Calculations on Fe4ZnGa(100) surface (C2/m) (7.0 Å thick film) with HISS (remark: doubtful: the cells may differ in a second way, such as a distortion that only some of them made, so their differences needn't come from the stated change) yield a DOS near E_F (about ±0.2 eV) of 0.309 states/eV per atom, a spin polarization near the Fermi level of -17.51 % and a highest spin moment of any atom of 3.076 μB.
With r2SCAN+D3(BJ), we obtain for a sheet of ZrPt4S5Se5 (Cm) (N = 2 layers) a calculated E_g of 0.77 eV.
Calculations on Ti7Fe4Co2 (C2/m) with PBEsol yield a DOS near E_F (about ±0.4 eV) of 1.222 states/eV per atom, a spin polarization near the Fermi level of -12.73 %, a highest spin moment of any atom of 1.077 μB and a mixing energy relative to Ti7Co6 and Ti7Fe6 in the R-3m structure of 15.24 meV atom⁻¹.
With AM05, we obtain for HfTa2SiGe (Pmc21) (remark: doubtful: it includes the strain energy of another functional's geometry) a mixing energy relative to HfTa2Si2 and HfTa2Ge2 in the P4/mbm structure of 1.024 meV atom⁻¹.
Calculations on a substitutional iodine impurity at the selenium site (I_Se) in ordered GeS1.5Se0.5 (Cm) (16.7% I substitution) with LDA (remark: doubtful: the moment doesn't fit the electron count, so bands are partly filled on this k-mesh) yield a calculated largest E_g near the Fermi energy of 0.952 eV and a calculated HOMO-LUMO gap of 0.000 eV.
Calculations on a (100) film of Pt4NiCu5 (thickness: approx. 13 Å, indexing: ordered cell) with HSE06 yield a net magnetization of 0.18 μB/atom.
Calculations on Sr2Pd2Ga(100) surface (Fdd2) (5.1 Å thick film) with r2SCAN yield a work function φ of 2.80 eV.
With PBEsol+SOC, we obtain for PuOs2Si2 (I4/mmm) a net magnetization of 0.87 μB/atom.
Calculations on a neutral zirconium-on-zinc antisite defect (Zr_Zn) in Zr5Zn2Sn (Fmmm) (32-atom supercell, elemental reference states) with r2SCAN (remark: doubtful: it includes the strain energy of another functional's geometry) yield a formation enthalpy of 0.67 eV.
Calculations on Ga substituting for Zn in PbSn2ZnS4 (P1) (1 in 4) with HSE06 yield a calculated largest E_g near the Fermi energy of 1.446 eV and a calculated HOMO-LUMO gap of 0.000 eV.
Calculations on MnRh2Al3 (P4/mmm) with BLYP yield a net magnetization of 0.27 μB/atom.
Calculations on a substitutional manganese impurity at the copper site (Mn_Cu) in Mg6LaCu2 (P4/mmm) (12.5% Mn substitution) with PBEsol+DMFT yield a largest local d moment surviving at long times in the paramagnet of 3.554 μB and a largest instantaneous d-shell magnetic moment of 3.663 μB.